Computed values

HSE06 gives yavapaiite-type SrGeP2O8(001) [C2/m, no. 12] (a half-occupied layer of Sr termination above O, from the bulk band edges) an IP of 5.3 eV.
r2SCAN+rVV10 with HSE06 band edges predicts that Se on Te's site in Zn2TeSe [P3m1] (in the growth that favours it most) has a formation energy (EF = Eg/2) of -0.08 eV.
r2SCAN predicts that the (100) surface of Tm2OS2 [P21/c] (ending in S over Tm, from the bulk band edges) (remark: 4f levels left out) has an electron affinity (EA) of 2.3 eV.
HSE06 gives SnGa2MgAs4(110) [I-42m, no. 121] (a half-occupied layer of Ga2As2 termination above MgSnAs2, from the bulk band edges) an electron affinity (EA) of 3.9 eV.